With rev-vdW-DF2, we obtain for Ni(cyclo[CCHCHCHCH])(NO) at the Al-terminated Ni₂Al₃(10-11) surface (remark: some starts fell apart, so it may be short-lived) a q_ads (Bader) of -3.47 e, a change in work function due to adsorption of one adsorbate per 1.21 nm² of 0.21 eV and a highest harmonic wavenumber of the adsorbate of 3148 cm-1.